Simulation summary

[DFT-PBEsol] Si-site Mg at the (131) twin boundary in the C54 phase of TiSi2, one solute atom per 0.73 nm², with a the shortest axis and c the longest (remark: not checked against measurements): Rice-Wang ΔW_sep per solute, most favorable free-surface site on either side of the fracture (< 0 embrittling) = -1.01 eV
[DFT (r2SCAN)] substitutional Ti on W sites at the WSi2(110)/TiN(111) interface (tetragonal WSi2, N-terminated TiN), one solute atom per 0.71 nm², matched at 4:9 surface cells, rotated by 0.2°, TiN strained by 1.2% and 0.4% (remark: this method missed its lab check; an idealized interface, with no sites tried inside the TiN; the fracture surfaces are metastable): Rice-Wang ΔW_sep per solute, solute retained on the cleaved TiN surface (< 0 embrittling) = -1.58 eV, change in interfacial work of separation ΔW_sep per area, solute on the TiN side after fracture = -0.36 J/m²
[RPBE] interfacial Pd in the Mo(110)/SiO2(0001) coincidence interface (crystalline SiO2, α-quartz structure, O-terminated), one solute atom per 1.19 nm², matched at 17:6 surface cells, rotated by 4.7°, SiO2 strained by -0.9% and -4.3% (remark: the same calculation in r2SCAN missed its lab check; an idealized interface, with no sites tried inside the SiO2; the partner has distorted; the conductor would break within itself first; the fracture surfaces are metastable; the bare oxygen-rich face may have a lower form): Rice-Wang ΔW_sep per solute, solute retained on the cleaved Mo surface (< 0 embrittling) = -1.18 eV
[RPBE] Pt at the Σ5 (210)[001] symmetric tilt grain boundary in fcc Rh, one solute atom per 0.81 nm² (remark: only its sign in r2SCAN was checked against measurements): Rice-Wang ΔW_sep per solute, most favorable free-surface site on either side of the fracture (< 0 embrittling) = -0.18 eV
[DFT (r2SCAN)] Co substituted for Si at the (211) twin boundary of C11b-type WSi2, one solute atom per 0.85 nm² (remark: not checked against measurements; may not be fully relaxed): Rice-Wang change in work of separation per solute atom, solute left in its as-cleaved position (negative if embrittling) = 2.45 eV, ΔW_sep (solute at its as-cleaved surface site) = 0.46 J/m², as-cleaved fracture-surface segregation energy relative to substitutional solute in bulk WSi2 (negative = attractive) = 0.39 eV
[RPBE] Mn substituted for Si at the (211) twin boundary of C11b-type MoSi2, one solute atom per 0.85 nm² (remark: not checked against measurements): Rice-Wang change in work of separation per solute atom, solute left in its as-cleaved position (negative if embrittling) = 0.50 eV
[RPBE] Pd at the (20-21)[1-210] symmetric tilt grain boundary in hcp Ru, one solute atom per 0.72 nm² (remark: only its sign in r2SCAN was checked against measurements): Rice-Wang change in work of separation per solute atom, solute left in its as-cleaved position (negative if embrittling) = -0.54 eV
[DFT (r2SCAN)] W_Al substitutional defect in the Σ11(113)[1-10] STGB of AuCu3-type Al3Sc, one solute atom per 1.11 nm² (remark: not checked against measurements): Rice-Wang change in work of separation per solute atom, solute left in its as-cleaved position (negative if embrittling) = 0.85 eV, ΔW_sep (solute at its as-cleaved surface site) = 0.12 J/m², as-cleaved fracture-surface segregation energy relative to substitutional solute in bulk Al3Sc (negative = attractive) = 0.68 eV